Calculated properties

According to transition-state theory with Eckart tunneling on ωB97M-V//ωB97X-D3(BJ), the gas-phase protolysis MoCp(CO)2(NO) + HI → MoI(CO)2(NO) + CpH (remark: this method missed its lab check on rates) has a log10(k∞/cm³ molecule⁻¹ s⁻¹) at 100 °C of -28.8, a log10(k∞/cm³ molecule⁻¹ s⁻¹) at 200 °C of -25.7, a log10(k∞/cm³ molecule⁻¹ s⁻¹) at 300 °C of -23.7 and a log10(k∞/cm³ molecule⁻¹ s⁻¹) at 400 °C of -22.3.

According to transition-state theory on rev-vdW-DF2//r2SCAN+rVV10, hexanethiol adsorbed on a-SiO2 with an OH site density of 4.1 sites/nm² (1.45 nm² supercell, gas pressure 10 Pa) (remark: not checked against measurements; one patch of a glass that a learned potential made; the slab has a lower form) has a base-10 logarithm of the equilibrium fractional coverage of the intact adsorbate at 250 °C, without reactions of -5.2.

According to r2SCAN, the coincidence interface of B20 CoSi(001) with two sheets of graphene (surface cell ratio 4:15, relative rotation 15°, residual graphene strain 0.8% / -3%) (remark: not checked against measurements; an idealized interface; the interface was relaxed in a higher electronic state; its electronic or magnetic state is unsure) has a W_sep, cleavage plane in CoSi behind its interfacial layer of 3.28 J/m².

At the LDA level, rutile TiO2 with 2 Y for Ti and 1 O vacancy in 8 formula units (lowest arrangement found, (101) film clamped to the lattice of IrO2, space group P1, the ideal rutile cell's axes) (remark: not checked against measurements; the rutile cell is partly reconstructed) shows a unit-cell edge length a of 4.616 Å, a b-axis length of 4.447 Å, a lattice parameter c of 3.179 Å, a volume per formula unit of 32.33 Å3 and a maximum absolute deviation of the lattice angles α, β, γ from 90° of 6.9 degrees.

According to PBEsol, an isolated Cu adatom on one Ru layer pseudomorphic with Ir(111) (remark: the same calculation in r2SCAN+rVV10 missed its lab check on metal adatoms; the added element's arrangement is assumed) has a ΔE_ads from the free atom (negative = exothermic) of -3.729 eV.

According to rev-vdW-DF2, the reaction cyclo[CCCH2CH2CHCHCH2CH]* → cyclo[CCCH2CH2CCHCH2CH]* + H* on Ru(0001) (remark: not checked against measurements) has a surface reaction energy ΔE, each adsorbate in its own cell of -0.15 eV.

According to HSE06 on r2SCAN+rVV10 geometries, single-layer GaS capped with an antiparallel HfS2 monolayer in the AbbA CbA arrangement (stacking notation starts at the bottom, capitals mark anions, common in-plane lattice imposed on the layers) (remark: not checked against measurements) has a highest valence-band energy minus the top-side vacuum energy, at 0.20 of the way from the Γ point to the K point of -6.646 eV, a layer 1 character of the valence-band maximum (bottom layer = 1) of 88 %, a layer 2 character of the valence-band maximum (bottom layer = 1) of 12 %, a M-valley conduction band edge Ec relative to the vacuum level on the upper side of -4.985 eV, a fraction of the CBM state localized on layer 1 from the bottom of 1 % and a fraction of the CBM state localized on layer 2 from the bottom of 99 %.

According to PBEsol, polar orthorhombic (Pca21) Hf0.5Zr0.5O2 with In on 12.5% of the cation sites and Ta on 12.5% of the cation sites (stress-free, one quasi-random Hf12Zr12In4Ta4O64 cell) (remark: not checked against measurements) has a bulk modulus (Voigt–Reuss–Hill average) of 193 GPa and a shear modulus (Voigt–Reuss–Hill average) of 100 GPa.

At the RPBE on r2SCAN geometries level, a neutral hafnium vacancy in cubic HfN [Fm-3m] (element-rich limits at μi = μi(pure element) or where a vacancy formation energy reaches zero, other compounds neglected) (remark: not checked against measurements) shows a formation energy under Hf-rich conditions of 0.77 eV and a formation energy under N-rich conditions of 0.00 eV.

According to BEEF-vdW on rev-vdW-DF2 geometries, an ordered monolayer of the alkyne C14H26 (Si-H* + R-C≡CH → Si-CH=CHR*, R = dodecyl) on Si(111) surface whose outermost atoms are each bonded to one terminal H (packing density 3.91 molecules/nm², 2 per supercell) (remark: this kind of calculation missed its lab check; such changes were mostly too negative) has a surface-dipole contribution to the work function change on coating (vacuum-level step, no band bending) of -0.97 eV.

According to RPBE//rev-vdW-DF2, the bond-breaking step that turns adsorbed AlH2Br into adsorbed AlHBr plus hydrogen adatom on Al/Sc-terminated Al3Sc(111) has an activation barrier relative to the adsorbed reactant of 0.01 eV and an ETS relative to the gas-phase reactant of -1.11 eV.

According to transition-state theory on rev-vdW-DF2//r2SCAN+rVV10, the reaction O-H* + MoO2Cl2 → O-MoO2Cl* + HCl at a full inhibitor layer of phenol (bound by phenol + OH* → C6H5O* + H2O; 3.6 per nm²) on amorphous Al2O3 with 7.2 OH per nm² (1.11 nm² cell, gas at 10 Pa) (remark: not checked against measurements; an unconfirmed saddle; one patch of a glass that a learned potential made; the slab has a lower form; with estimated vibrations) has a lg(k/s⁻¹) for the reaction starting from the adsorbed state, 400 °C of 5.4.

At the r2SCAN level, an O vacancy with added 2 H near the interface of amorphous HfO2 on amorphous InGa3Zn2O8 (1.4 Å into the amorphous InGa3Zn2O8 from interface 1) (remark: one site in one model; shallow levels aren't counted; the passivant doesn't stay bonded at the defect; includes a wider rearrangement of the stack) shows a stable defect charge from VBM to CBM of amorphous InGa3Zn2O8 of 4 e.

At the PBE0-D3(BJ)//ωB97X-D3(BJ) level, the gas-phase dissociative ionization e⁻ + GaOF → GaF⁺ + O + 2 e⁻ (remark: not checked against measurements) shows a thermochemical threshold at 0 K of 13.18 eV.

According to r2SCAN, an O atom (bonded to 3 In and 1 Zn; 3.40 Å from the defect) at interstitial H (charge +1; as a hydroxyl; nearest metals In at 2.6 Å, In at 2.6 Å, In at 3.0 Å, Ga at 3.2 Å and In at 3.8 Å) in amorphous In-Ga-Zn-O (In:Ga:Zn = 3:1:1) (remark: not checked against measurements; a learned potential made the glass; without the cell's charged background, about 0.2 eV higher per unit of positive charge; with the core hole its sign may differ) has an initial-state O 1s binding energy relative to the average for oxygen in the defect-free film of 0.40 eV and a ΔEB(O 1s, initial state) with respect to the same site in the defect-free cell of 0.03 eV.

According to r2SCAN+rVV10, the reaction Ru(EtCp)* + H2 → RuH* + EtCpH on amorphous Si3N4 with 4.3 NH2 and 4.3 NH per nm², carrying the product of N-H* + Ru(EtCp)2 → N-Ru(EtCp)* + EtCpH (lateral cell area: 1.16 nm²) (remark: not checked against measurements; its edge-sharing tetrahedra may be unusually reactive; one patch of a glass that a learned potential made; the precursor's own reaction is doubtful; the slab has a lower form) has an activation energy from the adsorbed state of 0.78 eV, an ETS − E(separated reactants) of 0.67 eV, an overall energy change of reaction from isolated reactants to isolated products of 3.25 eV and a ΔE, separated reactants → separated products, annealed surface of 2.61 eV.

According to r2SCAN on r2SCAN+rVV10 geometries, a surface Ni atom (bonded to 6 Al and 3 Ni, and to C of the adsorbate; 0.1 Å below the adsorbate-free surface's top heavy atom; one of 2 alike) beside reacted Cr(CO)6 (split into C5CrO5 (on Al and Ni) and CO (on Ni)) on bare NiAl(110) (coverage 1.08 per nm²) (remark: other products may be lower) has an atoms-in-molecules (AIM) charge on Ni in the ground state of -1.16 e, a Bader charge on Ni in the core-hole state, including the charge of the hole of -0.56 e and a range of initial-state Ni 2p3/2 core-level shifts among like atoms (max − min) of 0.08 eV.

At the DD-PBE0 level, oxygen interstitial in low-density a-InGaZnO4 with a density of 5.24 g cm⁻³ (at a site where it rests at charge 0 as a peroxide ion, with O bonded to Ga at 1.93 Å, In at 2.14 Å, and O bonded to In at 2.24 Å, Zn at 2.31 Å, In at 2.31 Å, Fermi level at the conduction band minimum, against ½O2) (remark: a learned potential made the glass; not checked against measurements, and a related check on crystals missed; a single hole may be bound too weakly; one site in one model) shows a formation energy of the defect in the -1 charge state of -0.03 eV.

According to r2SCAN-D4/SMD//B3LYP-D4 with no outer waters, the aqueous conversion of [Zn(C5H7O2)(H2O)4]⁺ (octahedral, singlet, ligand bound by 2 carbonyl O) to [Zn(C5H7O2)(H2O)3]⁺ (trigonal bipyramidal, singlet, ligand bound by 2 carbonyl O) (balanced by liquid water; ligand, in any protonation state: acetylacetonate) (remark: not checked against measurements) has a standard Gibbs energy change (ΔG°, 25 °C) of 7.4 kJ mol⁻¹.

At the rev-vdW-DF2 level, substitutional Ti at the Pt site 4.0 Å below the Si-terminated PtSi(011) surface (b < a < c setting) shows a height of Ti relative to the top atomic plane of the clean surface of -3.74 Å, a Δr(Ti) relative to the lattice site of 0.30 Å, a Ti–Si nearest-neighbour distance of 2.49 Å, a Ti–Pt nearest-neighbour distance of 2.77 Å, a Bader charge on Ti of 1.20 e and a largest atomic displacement in the host lattice of 0.18 Å.

At the rev-vdW-DF2 on r2SCAN+rVV10 geometries level, one CO2 molecule in Si46N32C26H28 model of a-SiCN:H at 21 at% H (min.-energy site, 1 cell, d(center–nearest atom) = 2.15 Å in pristine glass, min. contact d(O···H) = 2.18 Å) (remark: not checked against measurements; the glass is a bond-switching model; for the intact gas, which may also react with the glass) shows an E(host + dissolved gas) − E(host) − E(free gas) of -0.21 eV.

At the HSE06 ΔSCF on r2SCAN geometries level, Y on Ti's site in rutile TiO2 [P42/mnm] (charge -1, atom: O with 2 Ti at 1.89 to 1.90 Å and 1 Y at 2.19 Å, 2.2 Å from the defect) (remark: such values missed their lab check) shows an O 1s XPS chemical shift relative to the defect-free host of -0.22 eV.

At the CCSD(T)//PBE0-D3(BJ) level, the gas-phase reaction MnCp(C2H4)(CO)2 → MnCp(CO)2 + C2H4 (remark: a ground state's spin is unsure) shows a ΔH_diss(298 K) of the bond of 158.1 kJ mol⁻¹.

According to HSE06-D3(BJ)//r2SCAN+rVV10, the etch step (*Ge)2(*GeH)GeH + MeOH(g) → (*Ge)2(*GeH)Ge(OCH3) + H2(g) (MeOH replacing H) on germanium (100) surface in the 2×1 reconstruction with one hydrogen atom at each end of every dimer (periodic slab with a lateral area of 1.28 nm²) (remark: its k-points omit Γ, so the gap may be too wide) has a computed electronic gap of the starting thin slab model, counting surface states of 1.74 eV, a pre-reaction highest occupied energy level of the slab with respect to vacuum of -5.11 eV, a vacuum-aligned LUMO level of the starting slab of -3.36 eV, a computed electronic gap of the thin slab model at the TS geometry, counting surface states of 1.73 eV, a computed thin-slab E_gap incl. surface states after reaction and desorption of any volatile product of 1.74 eV and a highest occupied eigenvalue of the reacted slab, referenced to the vacuum level, with no gas-phase products present of -5.20 eV.